When an In atom (bonded to 5 O; to 4 O without the defect; 2.72 Å from the defect) at an O vacancy holding one H (charge -1; as H on metal; the missing O was bonded to 4 In; nearest metals In at 1.9 Å, In at 2.0 Å, In at 2.5 Å, In at 2.7 Å and Ga at 3.6 Å) in reduced-density amorphous InGaZnO4 (ρ = 5.53 g cm⁻³) is calculated with HSE06 on r²SCAN geometries (remark: such values missed their lab check, which had only other elements; a learned potential made the glass; metals trap two of the electrons, and in HSE06 such forms are almost never as stable as charge +1; includes a lasting rearrangement of the glass; the sign means little, as η is near 1), the ¹¹⁵In NQCC (C_Q) is 181 MHz.
When the reactant complex of the gas-phase ligand exchange MoO2F2 + SiH3N(CH3)2 → MoO2(N(CH3)2)F + SiH3F (singlet) is calculated with ωB97X-D3(BJ), the entropy difference ΔS vs. free reactants (298 K, 1 bar) is -191.9 J/(mol K) and the Σq_Hirshfeld (atoms of reactant 1) is -0.23 e.
When the reaction C5H14NSi* + NH3 → SiMe3(NMe2) + NH2* at a full inhibitor layer of (dimethylamino)trimethylsilane (bound by SiMe3(NMe2) → SiC5H14N* + ½ H2; 1.9 per nm²) on clean Ru(0001) surface (1.57 nm² cell) is calculated with r²SCAN+rVV10, the ZPE contribution to the energy of the transition state measured from the separated reactants is -0.10 eV.
When the Si + K system (two neutral atoms in free space) (lowest electronic state found, relative to the separate atoms) is calculated with scalar-relativistic r²SCAN (remark: not checked against measurements), the interaction energy at a separation of 1.6 Å is 7.768 eV, the interaction energy at a separation of 1.8 Å is 3.864 eV, the interaction energy at a separation of 2 Å is 1.869 eV, the interaction energy at a separation of 2.2 Å is 0.280 eV, the interaction energy at a separation of 2.4 Å is -0.794 eV and the interaction energy at a separation of 2.6 Å is -1.394 eV.
When the Re_Hf defect in monoclinic HfO2 (net spin 0 μB at charge +3 and 1 μB at charge +2) is calculated with r2SCAN, the mass-weighted atomic displacement between the relaxed +3 and +2 charge states is 1.81 amu^½ Å and the maximum ionic displacement between the +3 and +2 charge states is 0.11 Å.
We ran LDA on TiO2 (anatase, 8 f.u.) with La on 2 of the Ti sites and Cl on 2 of the O sites (lowest arrangement found, stress-free, space group P-1, the ideal anatase cell's axes a ≤ b) (remark: not checked against measurements; the anatase cell is probably only metastable; the anatase cell is partly reconstructed) and found that its lattice parameter along the a axis is 3.864 Å, its b-axis lattice constant is 3.864 Å, its unit-cell dimension c is 11.072 Å, its cell volume per formula unit is 40.28 Å3 and its largest cell-angle deviation Δθ_max from 90° is 11.1 deg.
When the WBr5 + SiCl3 → WBr4 + SiBrCl3 reaction with all species adsorbed on the Si-terminated (112) surface of the tetragonal phase of WSi2 is calculated with RPBE//rev-vdW-DF2 (remark: further bonds break past the saddle), the barrier height from the separately adsorbed reactants is 1.98 eV.
When a Si dangling bond (backed by three Si) near the interface of Si2N2O on Si(001) (1.0 Å into the Si from interface 2, total charge 0, reaction: Si-H → bare Si + H on a nearby anion) is calculated with r²SCAN + transition-state theory with a kT/h prefactor (remark: one path at one site in one model; the same calculation in HSE06 missed its lab check), the log₁₀ of the forward reaction rate (s⁻¹) including zero-point energy at 125 °C is -21.6, the log₁₀ of the forward reaction rate (s⁻¹) including zero-point energy at 400 °C is -7.3, the log10(k_reverse [s⁻¹]) at 125 °C, incl. ZPE is -3.1 and the log10(k_reverse [s⁻¹]) at 400 °C, incl. ZPE is 3.7.
We ran transition-state theory on HSE06-D3(BJ)//r²SCAN+rVV10 on the reaction [C4H9S]* + Ru(EtCp)2 → EtCp* + [C4H9S]Ru(EtCp) (Ru(EtCp)2 = bis(ethylcyclopentadienyl)ruthenium) at a full inhibitor layer of butanethiol (bound by BuSH + OH* → C4H9S* + H2O; 5.7 per nm²), less one molecule per cell, on wurtzite CoO(0001) with 5.7 bridging OH per nm² (a model of cobalt's native oxide) (1.40 nm² cell, gas at 10 Pa) (remark: not checked against measurements; from a constrained structure, not a true saddle; with estimated vibrations) and found that its lg(k/s⁻¹) for the reaction starting from the adsorbed state, 250 °C is -53.7.
When the gas-phase dissociative electron attachment e⁻ + CHClBr2 → CHBr2 + Cl⁻ is calculated with B2GP-PLYP-D3(BJ)//ωB97X-D3(BJ) (remark: not checked against measurements), the thermochemical threshold at 0 K is -0.40 eV.
We ran PBE0-D3(BJ)/SMD//B3LYP-D4 with no outer waters on the aqueous conversion of [MoO2(H2PO4)(OH)(H2O)2] (distorted octahedral, singlet, ligand bound by 1 phosphoryl O, protonated at phosphoryl O ×2) to [MoO2(H2PO4)(OH)(H2O)] (octahedral, singlet, ligand bound by 2 phosphoryl O, protonated at phosphoryl O ×2) (balanced by liquid water; ligand, in any protonation state: phosphate) (remark: not checked against measurements) and found that its standard ΔG at 25 °C is 3.1 kJ/mol.
When an isolated pair of neutral La and Ta atoms (lowest electronic state found, relative to the separate atoms) is calculated with scalar-relativistic ωB97M-V (remark: not checked against measurements; lacks spin-orbit coupling, which matters here), the interaction energy at a separation of 1.8 Å is 5.231 eV, the interaction energy at a separation of 2 Å is -0.195 eV and the interaction energy at a separation of 2.2 Å is -2.109 eV.